An O atom (neighbours Ga at 1.88 Å (which has 3 O), Ga at 1.88 Å (4 O), Zn at 2.08 Å (4 O), Zn at 2.34 Å (4 O); 2.84 Å from the defect) at an O vacancy holding one H (charge +1; as H on metal; the missing O was bonded to 1 In, 1 Ga and 1 Zn; nearest metals Ga at 1.5 Å, Zn at 2.4 Å, In at 3.3 Å, Zn at 3.4 Å and Zn at 3.4 Å) in underdense amorphous InGaZnO4 of density 5.24 g/cm³ was studied in DFT (r2SCAN) (remark: not checked against measurements; a learned potential made the glass; without the cell's charged background, about 0.2 eV higher per unit of positive charge; with the core hole its sign may differ), where its O 1s binding energy shift without final-state effects, relative to the O average in the defect-free film equals 0.81 eV and its initial-state O 1s core-level binding energy shift relative to the same atom in the defect-free structure equals 0.40 eV.